Calculated properties

compound; system; method; remark; activation barrier from the separately adsorbed reactants [eV]
reaction Ru(C2H5)Cp(CO)2* + O* → Ru(C2H4)Cp(CO)2* + OH* on Ru(0001) precovered with 7.5 O per nm²; A = 1.59 nm²; RPBE//rev-vdW-DF2; an adsorbed state may be short-lived; 1.87
AlF_ads + H_ads → Al_ads + HF_ads on the (110) surface of molybdenum; -; RPBE//rev-vdW-DF2; the top lies below the separated reactants or products; 2.35